First-principles data

* tetragonal RbAuC2 [P4/mmm]: PET-OMat-S+D3(BJ) (machine-learned potential) volume 26.3 Å³ per atom
* orthorhombic Ge5Sn [Imm2]: PET-OMat-S (machine-learned potential) volume 25.9 Å³ per atom
* trigonal Hf3SSeTe4 [P3m1]: rev-vdW-DF2 volume 28.3 Å³ per atom
* Ba2SrNa [Pmmm]: r²SCAN volume 57.0 Å³ per atom
* orthorhombic ordered In0.5Al0.5P [Pmmn]: GGA-PBEsol volume 18.2 Å³ per atom
* rhombohedral Ir4NiSi2 [R-3m]: GGA-PBEsol volume 13.4 Å³ per atom
* rhombohedral SrMgAuGa [R3m]: rVV10 volume 25.8 Å³ per atom
* InGa2AlP3N [Pmm2]: r²SCAN volume 18.6 Å³ per atom
* orthorhombic RbO2Cl [Cmcm]: GGA-PBEsol volume 20.0 Å³ per atom
* trigonal ordered In0.25Ga0.75P0.75Sb0.25 [P3m1], (11-20)-plane biaxial strain: -0.8%: HSE volume 23.5 Å³ per atom
* monoclinic RhCu2Sn [C2/m]: r²SCAN volume 14.3 Å³ per atom
* orthorhombic ordered HgS0.75Se0.25 [Pmn21]: PET-MAD-S 1.6 (machine-learned potential) volume 27.0 Å³ per atom
* tetragonal LaCoGa3 [I4mm]: LAK volume 19.6 Å³ per atom
* L12 CrNi3 [Pm-3m], -2% uniaxial strain along [001]: MEAM (force field) volume 11.1 Å³ per atom
* monoclinic Ti3MoAl4 [C2/m]: PET-OMAD-S (machine-learned potential) volume 15.4 Å³ per atom
* HfTi2C2 [Immm]: r²SCAN+SOC volume 13.2 Å³ per atom